Calculated properties

BiSbNb2O8 (space group P-1) | LDA (remark: doubtful: it includes the strain energy of another functional's geometry) | BiNbO4–SbNbO4 mixing energy (P-1 endmembers as reference) -5.251 meV atom⁻¹